At the r²SCAN on r²SCAN+rVV10 geometries level, the reaction Ga-O + H2 → Ga-H + H-O of one molecule with one Ga-O bond in amorphous InGaZnO4 (at one 1.89 Å bond picked for a low transition state, with the attacked Ga bonded to 5 O, and the leaving O to 2 Ga and 1 Zn at angles of 96° and 149° to the bond) (remark: barely checked against measurements; a learned potential made the glass; other bonds change too; probably about 0.2 eV too low, to judge by coupled cluster on molecules; the search is unsure in glasses with a metal; reducing the cations instead may be far more favourable; the attacked bond doesn't fully break) shows a barrier height ΔE‡ relative to the infinitely separated molecule and glass of 1.11 eV. According to HISS, Cr at the Si position in α-quartz silicon(IV) oxide [P3_221, #154] (spin magnetic moments of 2 and 3 μB in charge states 0 and -1, respectively) (remark: this method missed its lab check) has an acceptor level (0/−) above Ev of 5.00 eV and an acceptor level (0/−) below Ec of 3.98 eV.